According to PET-MAD-S 1.6 (machine-learned potential), rhombohedral ZnSiPAs (R3m, #160) has a shear modulus (Hill average) of 38.85 GPa, a Young's modulus (Hill average) of 98.77 GPa, an elastic constant C11 of 126.1 GPa, an elastic constant C12 of 53.61 GPa, an elastic constant C13 of 34.93 GPa and an elastic constant C33 of 147.9 GPa.
At the PBE level, a 2D sheet of BiSb$_3$Se$_2$Te$_4$ (-0.5% in-plane biaxial strain) shows a mean distance to the nearest neighbour of 2.999 Å, a height between the outermost atoms of 7.207 Å, a shortest distance from Se to its first shell of neighbours of 3.021 Å and a longest distance from Se to its first shell of neighbours of 3.107 Å.
According to PBE+D3, trigonal Ga$_4$Te$_3$S (P3m1, #156) has a calculated band gap of 0.49 eV.
According to PBEsol, monoclinic CoNiPbS$_4$ (Cm, #8) has a volume of 18.7 Å³ per atom.